First-principles data

hybrid DFT (HSE06) gives Cd2CoAs2O8 in No. 2 a magnetization M of 0.23 μB per atom.
r²SCAN+D3(BJ) gives Hf substituting for Ta (Hf_Ta) in Ta2Nb4VN7 in No. 187 (x_Hf = 16.7%) (remark: doubtful) a total magnetization of the cell of 0.200 μ_B and a largest on-site spin moment of 0.024 μ_B.
DFT (PBEsol) predicts that Sc4ZrRh in No. 12 has an E_f of -0.32 eV atom⁻¹.
DFT (PBEsol) gives Sc2CoAl3 in No. 194 a density of states N(E) averaged over approximately EF ± 0.4 eV of 0.753 states/eV per atom.
hybrid DFT (HSE06) predicts that CsNa2Bi in No. 164 has a calculated largest gap near EF of 0.490 eV and a calculated E_LUMO − E_HOMO of 0.490 eV.
MACE-MPA-0 (machine-learned potential) predicts that Sc3PtNi2 in No. 123 has a lowest q = 0 optical phonon frequency ν_opt (minus sign if imaginary) of 75.09 1/cm.
DFT (r2SCAN) predicts that a neutral Se-site vacancy (VSe) (site 3 of 3) in PdNb2Se6 in No. 12 (pure-element reservoirs, 27-atom supercell) (remark: doubtful: it includes the strain energy of another functional's geometry) has a defect formation enthalpy ΔHf of 1.63 eV.
MACE-MPA-0 (machine-learned potential) predicts that Ca substituting for Ti in Ti3Pt in Pm-3n (1 in 24) has a substitution energy E_sub of 2.52 eV.
hybrid DFT (HSE06) predicts that a (101) surface slab of RhSn2 (about 11 Å thick, with gallium in place of the outermost tin) has a calculated electronic band gap of 0.00 eV.
PET-OMAD-S (machine-learned potential) gives a neutral Te-on-Se antisite (TeSe) in Y2TeSe in No. 160 (pure-element reservoirs, 28-atom supercell) a defect formation enthalpy ΔHf of 1.21 eV.
DFT (PBEsol) predicts that MnW3Fe2B4 in No. 38 has a mean separation ⟨d⟩ between tungsten and its 6 closest neighbors of 2.311 Å.
optB88-vdW predicts that a neutral Be-on-Nb antisite (BeNb) in Be12Nb in No. 139 (supercell size: 52 atoms, chemical potential limit: Nb-rich) (remark: doubtful: it includes the strain energy of another functional's geometry) has a defect formation enthalpy ΔHf of 3.22 eV.